DFT results

We ran PBEsol molecular dynamics on one impact of a neutral 25 eV Ar atom on Si–H- and NH-bearing β-Si3N4(0001) (6.0 and 6.0 per nm² respectively) (θi = 0°, b = 0.10 Å from H at +0.6 Å and 0.53 Å from N at −0.2 Å relative to the top, T_slab = 0 K) (remark: not checked against measurements; one trajectory, not a mean) and found that its number of substrate bonds left broken is 0.00.
When the intermediate in the aqueous cleavage of the Si-O bond of Si(CH3)2(OH)-OSi(OH)3 (a cluster model of a low-k organosilicate) by F⁻ with NH4⁺ (3 further explicit waters, etchant at 1 mol/L, its parts already together, associative path; at this point: adduct) is calculated with ωB97M-V/SMD//B3LYP-D4, the Wiberg bond index of the Si–O bond to the leaving group is 0.46, the IAO net charge q(Si) of the central atom is 1.71 e, the partial charge on the leaving oxygen from intrinsic atomic orbital analysis is -1.03 e and the Wiberg bond order of the new Si–F bond is 0.43.
When a 3-atom Sb cluster on TiN(111) capped by 1 ML F occupying the N sites of the following layer (lowest-energy structure found, unreacted with the surface) is calculated with r2SCAN+rVV10 (remark: this method missed its lab check; rests on an intact structure that is metastable against reacting with the surface; an idealized termination), the energy gain per atom on clustering of isolated adatoms (positive if clustering is favorable) is 1.72 eV and the adatom detachment energy (one atom, final state an isolated adatom) is 2.36 eV.
We ran PBEsol (partly with r2SCAN force constants) + T-matrix and Boltzmann transport on C on Te's site in ZnTe (space group F-43m) (charge -2, no free-carrier scattering, 1e20 defects/cm³) (remark: the same calculation in r2SCAN missed its lab check on dopants that give free carriers) and found that its average phonon-defect relaxation rate 1/τ at 0.5 THz, mass mismatch only is 0.074 ns⁻¹, its average phonon-defect relaxation rate 1/τ at 1 THz, mass mismatch only is 1.3 ns⁻¹, its average phonon-defect relaxation rate 1/τ at 1.5 THz, mass mismatch only is 9.6 ns⁻¹ and its average phonon-defect relaxation rate 1/τ at 2 THz, mass mismatch only is 32 ns⁻¹.